Simulation summary

The reaction N-H* + RuCp2 → N-Ru(C5H5)* + CpH (first ligand exchange) on β-Si3N4(0001) with 6.0 NH2 and 6.0 NH per nm² (1.50 nm² cell) was studied in r2SCAN+rVV10, where its zero-point correction to the activation barrier (from the adsorbed state) equals -0.14 eV, its zero-point correction to the transition-state energy (relative to the separated reactants) equals -0.12 eV, its zero-point correction to the adsorption energy before reaction equals 0.02 eV and its zero-point correction to the reaction energy (from the separated reactants to the separated products) equals -0.10 eV.
The etch step (*O)3Si(CH3) + H2O(g) → (*O)3Si(OH) + CH4(g) (H2O replacing CH3) on α-cristobalite SiO$_2$(101) surface with 4.9 single silanols/nm² (supercell cross-section 1.63 nm²) was studied in HSE06-D3(BJ)//r2SCAN+rVV10 (remark: not checked against measurements), where its adsorption energy before reaction (negative if bound) equals -0.71 eV, its reaction energy (from the separated reactants to the separated products) equals -1.07 eV, its reaction energy (from the separated reactants to the adsorbed products, before desorption) equals -1.24 eV and its desorption energy of the gaseous product equals 0.17 eV.
An O atom (bonded to 2 In and 1 Ga; to 2 In, 1 Ga and 1 Zn without the defect; 2.57 Å from the defect) at an O vacancy (charge 0; the missing O was bonded to 2 In, 1 Ga and 1 Zn; nearest metals Ga at 1.6 Å, Zn at 1.7 Å, In at 2.5 Å, In at 3.2 Å and Ga at 3.8 Å) in low-density amorphous InGaZnO$_4$ (5.24 g/cm³) was studied in r2SCAN meta-GGA (remark: not checked against measurements; a learned potential made the glass; with the core hole its sign may differ), where its initial-state O 1s binding-energy shift (relative to its element's mean in the defect-free film) equals 0.29 eV and its initial-state O 1s binding-energy shift (relative to the same atom without the defect) equals 0.03 eV.
Within RPBE//r2SCAN+rVV10, the reaction BH2* + H* → BH* + H2(g) (elimination from an adsorbed fragment; the group's H leaves with the other site's H) at the two atoms of one dimer (Si-BH2 and Si-H) on 2×1-reconstructed Si(001), otherwise H-terminated (periodic surface cell, 2.36 nm²) (remark: not checked against measurements; the path's product lies well above the lowest) is found to have a reaction energy (to the separated products) of 1.89 eV, a reaction energy (to the adsorbed products, before desorption) of 1.91 eV and a desorption energy of the gaseous product of -0.02 eV.
cyclo[CH(O)CHCHCHCH]_ad + O_ad → cyclo[CCH(O)CHCHCH]_ad + OH_ad on the (10$\bar{1}$5) surface of Ru was studied in harmonic transition-state theory on optB88-vdW//rev-vdW-DF2 (remark: the same calculation in rev-vdW-DF2 missed its lab check on barriers), where its log10 of the forward rate constant in s⁻¹ (200 °C, per site at unit coverages) equals -3.6, its log10 of the forward rate constant in s⁻¹ (300 °C, per site at unit coverages) equals -0.6, its log10 of the forward rate constant in s⁻¹ (400 °C, per site at unit coverages) equals 1.4 and its log10 of the backward rate constant in s⁻¹ (300 °C, per site at unit coverages) equals 2.1.
Within r2SCAN+rVV10, the reaction HexSH → C6H13S* + H* (by S-H scission; HexSH = hexanethiol) on amorphous HfO2 with 6.7 OH per nm² (1.19 nm² cell) (remark: one patch of a glass that a learned potential made; other bonds change too) is found to have a Bader charge of the reacting Hf atom at the transition state of 2.68 e, a Bader charge of the reacting O atom at the transition state of -1.27 e, a Bader charge of the reacting S atom at the transition state of -0.49 e and a Bader charge of the reacting H atom at the transition state of 0.43 e.